DFT results

r2SCAN with HSE06 band edges gives Pt on B's site in Al7BN8 (space group Cm) (an ordered alloy) (remark: such peaks were too low in GaN) a PL band maximum ħω_max for radiative capture of a CBM electron in charge state 0 of 1.96 eV.
r2SCAN with HSE06 band edges gives a selenium dopant on a fluorine site in rhombohedral yttrium oxyfluoride (remark: such peaks were too low in GaN; this method missed its lab check on levels) a PL band maximum ħω_max for radiative capture of a CBM electron in charge state 0 of 2.97 eV.
r2SCAN with HSE06 band edges gives a ruthenium dopant on an indium site in cubic InAl₃As₄ (space group P-43m) (chemically ordered alloy) (remark: such peaks were too low in GaN) a PL band maximum ħω_max for radiative capture of a CBM electron in charge state +1 of 1.03 eV.
r2SCAN with HSE06 band edges predicts that a palladium interstitial in cubic InAl₃P₄ (space group P-43m) (chemically ordered alloy) (remark: a lower state may be missing; such peaks were too low in GaN) has a PL band maximum ħω_max for radiative capture of a CBM electron in charge state +1 of 1.91 eV.
r2SCAN with HSE06 band edges gives Ta on Al's site in Ga3AlP4 (space group P-43m) (an ordered alloy) (remark: such peaks were too low in GaN) a PL band maximum ħω_max for radiative capture of a CBM electron in charge state +1 of 1.23 eV.
r2SCAN+rVV10 with HSE06 band edges predicts that Re on Ga's site in GaAlSb2 (space group P-4m2) (an ordered alloy) (remark: such peaks were too low in GaN) has a PL band maximum ħω_max for radiative capture of a CBM electron in charge state +1 of 0.80 eV.
r2SCAN with HSE06 band edges predicts that a gadolinium dopant on a titanium site in anatase (titanium dioxide) (remark: such peaks were too low in GaN; this method missed its lab check on levels) has a PL band maximum ħω_max for radiative capture of a CBM electron in charge state 0 of 1.45 eV.
r2SCAN with HSE06 band edges + a polaron self-interaction correction gives K on Ga's site in GaAl7N8 (space group Cm) (an ordered alloy) (remark: such peaks were too low in GaN) a PL band maximum ħω_max for radiative capture of a CBM electron in charge state -1 of 1.86 eV.